tetragonal Rh$_{2}$Pt$_{3}$(110) slab (I4/mmm), 5.8 Å slab | r²SCAN | average DOS within approximately ±0.2 eV of the Fermi level: 1.752 states/eV per atom
ScSbSe$_{3}$, cadmium incorporated on the antimony sublattice in a sheet, sublattice concentration 1/4 | HSE06 | calculated largest energy gap near the Fermi level: 1.500 eV | calculated E$_{LUMO}$ − E$_{HOMO}$: 0.000 eV
tetragonal FePt$_{4}$(110) slab (I4/m), 8.7 Å slab | HISS | calculated bandgap: 0.00 eV
trigonal FrMnO$_{6}$At (P312), neutral interstitial francium, simulation box of 27 atoms | r²SCAN (remark: not the ground state) | largest host-atom relaxation distance: 0.658 angstrom
trigonal Ni$_{7}$PdSe$_{8}$ (P-3m1) | SevenNet-l3i5 (machine-learned potential) | atomic volume: 15.8 A^3/atom
BaTlAs (P3m1) | PET-OMat-S (machine-learned potential) | bulk elastic modulus: 27 GPa
monoclinic NaO$_{2}$Br (P2$_{1}$/c), neutral oxygen-site vacancy (4-fold site), simulation box of 32 atoms | HSE06 | calculated largest energy gap near the Fermi level: 3.360 eV | calculated E$_{LUMO}$ − E$_{HOMO}$: 3.360 eV
orthorhombic CsC$_{2}$N$_{2}$I$_{3}$ (Pmmn), silicon incorporated on the nitrogen sublattice, sublattice concentration 1/8 | PBEsol | substitution energy: 3.94 eV